cubic Na<sub>9</sub>AsTe<sub>3</sub> [Pm-3m, No. 221]
functional: r2SCAN
Poisson's ratio (Voigt–Reuss–Hill average): 0.234
aggregate compressional wave velocity V<sub>P</sub>: 3.737 km/s
transverse acoustic velocity v<sub>T</sub> in polycrystalline form: 2.201 km/s
Θ<sub>D</sub> (elastic): 235.7 K

monoclinic ordered Sn<sub>0.5</sub>Ge<sub>0.5</sub>S<sub>0.5</sub>Se<sub>0.5</sub> [P2<sub>1</sub>/m, No. 11]
functional: r2SCAN+rVV10
heat of formation: -0.38 eV per atom

monoclinic LiYI<sub>4</sub> [P2<sub>1</sub>/m, No. 11]
functional: rev-vdW-DF2
volume: 37.2 A^3/atom

GeC [P21/m], at 2.5 GPa
functional: PBEsol
near-Fermi-level density of states (DOS, window half-width ≈ 0.2 eV): 0.163 states/eV per atom

tetragonal WCu<sub>2</sub>Al [P4/mmm, No. 123]
functional: PET-OMat-S (machine-learned potential)
wavenumber of the lowest-lying optical phonon at the Brillouin zone centre (negative if imaginary): 132.7 cm-1

trigonal Co<sub>7</sub>PtNi<sub>2</sub> [P3m1, No. 156]
functional: PBEsol
near-Fermi-level density of states (DOS, window half-width ≈ 0.2 eV): 0.888 states/eV per atom
spin polarisation in the vicinity of the Fermi level: -63.77 %
max. atomic spin moment m<sub>s</sub>: 1.717 μB

Rb3KZn2Pb2 [Pm], -1.5% biaxial strain in the (001) plane
functional: PBEsol
volume: 37.7 A^3/atom

monoclinic Ca<sub>2</sub>ZnSn<sub>2</sub> [C2/m, No. 12]
functional: HSE06
volume: 26.8 A^3/atom

cubic WRuCo<sub>4</sub> [F-43m, No. 216]
functional: PBEsol
heat of formation: 0.03 eV per atom

tetragonal Na<sub>2</sub>HCl [P4/mmm, No. 123]
functional: PBEsol
incompressibility: 25 GPa

hexagonal ordered Hg<sub>0.5</sub>Mg<sub>0.5</sub>Te [P6<sub>3</sub>mc, No. 186]
functional: PBEsol
remark: without LO-TO splitting
maximum zone-center phonon frequency (no LO-TO splitting): 262 cm-1

orthorhombic In<sub>2</sub>GeS [Pmn2<sub>1</sub>, No. 31], external pressure of 1.5 GPa
functional: PET-OMat-S+D3(BJ) (machine-learned potential)
volume: 26.9 A^3/atom

orthorhombic BaCr<sub>2</sub>O<sub>5</sub> [Pmmn, No. 59]
functional: HSE06
calculated bandgap energy: 2.85 eV

hexagonal KBaMo<sub>6</sub>Se<sub>6</sub> [P-6, No. 174]
functional: PET-OMAD-S (machine-learned potential)
heat of formation: -0.80 eV per atom

orthorhombic barium indate [Ima2, No. 46], (001) biaxial strain, ε = +0.5%
functional: r2SCAN
remark: doubtful
harmonic mean of the directional hole effective masses: 0.727 mₑ

tetragonal Ta<sub>3</sub>W<sub>2</sub> [I4/mmm, No. 139]
functional: rMS-RPBEl
volume: 16.9 A^3/atom

tetragonal Cs<sub>2</sub>NaSbClF<sub>5</sub> [I4mm, No. 107]
functional: HSE06
calculated minimum direct band gap: 5.181 eV

RuRhCo2Al4 [I4/mmm], +0.75% biaxial strain in the (001) plane
functional: LDA
near-Fermi-level density of states (DOS, window half-width ≈ 0.2 eV): 0.297 states/eV per atom

cubic nickel germanide [P2<sub>1</sub>3, No. 198]
functional: SCAN
remark: doubtful: it includes the strain energy of another functional's geometry
heat of formation: -0.18 eV per atom

trigonal Rh<sub>4</sub>NiMn<sub>5</sub> [P3m1, No. 156]
functional: HSE06
near-Fermi-level density of states (DOS, window half-width ≈ 0.2 eV): 0.497 states/eV per atom
spin polarisation in the vicinity of the Fermi level: -9.51 %
max. atomic spin moment m<sub>s</sub>: 4.245 μB

tetragonal ordered NaZn<sub>0.5</sub>Cd<sub>0.5</sub>As [P-4m2, No. 115]
functional: r2SCAN
heat of formation: -0.49 eV per atom

tetragonal CrPt<sub>6</sub>Au [P4/mmm, No. 123], spins antiparallel between neighbouring (110) planes
functional: PBEsol
net magnetization: 0.00 μB per atom

orthorhombic scandium(III) telluride [Fddd, No. 70]
functional: HSE06
calculated bandgap energy: 0.67 eV

cubic Cu<sub>6</sub>SnO<sub>8</sub> [Fm-3m, No. 225], external pressure of 6 GPa
functional: LDA (VWN)
near-Fermi-level density of states (DOS, window half-width ≈ 0.4 eV): 0.431 states/eV per atom

tetragonal Pd<sub>3</sub>Ni<sub>3</sub>GeSi<sub>5</sub> [P4mm, No. 99], [110] axis strained uniaxially by -1.2%
functional: LDA
near-Fermi-level density of states (DOS, window half-width ≈ 0.4 eV): 0.302 states/eV per atom

monoclinic Mn<sub>2</sub>Fe<sub>3</sub>Co<sub>2</sub> [Cm, No. 8], shear strain of +5.4% between the [010] and [001] directions
functional: HSE12
calculated bandgap energy: 0.00 eV

SnGe3Si6 [Imm2]
functional: HSE06
maximum distance from Ge to its first-shell neighbors: 2.575 Å

rhombohedral In<sub>5</sub>N<sub>2</sub>P<sub>2</sub>Sb [R3m, No. 160], external pressure of 3 GPa
functional: PBEsol
calculated bandgap energy: 0.00 eV

Ti2MnRh2CuGa2 [P-4m2]
functional: HSE06
wavenumber of the lowest-lying optical phonon at the Brillouin zone centre (negative if imaginary): 125.8 cm-1

rhombohedral Sr<sub>2</sub>LaTaO<sub>6</sub> [R-3, No. 148]
functional: HSE06
calculated bandgap energy: 5.19 eV

scheelite lutetium niobate [I4<sub>1</sub>/a, No. 88], (001) biaxial strain, ε = +2.4%
functional: HSE06+BSE
remark: doubtful
E<sub>b</sub> (lowest direct exciton): 0.866 eV
spectral position of the lowest-energy bright exciton: 4.798 eV
589 nm refractive index with excitonic contributions included: 2.212

tetragonal LaPdIn<sub>4</sub>Ga<sub>2</sub> [P4/mmm, No. 123]
functional: SCAN+rVV10
remark: doubtful: it includes the strain energy of another functional's geometry
heat of formation: -0.57 eV per atom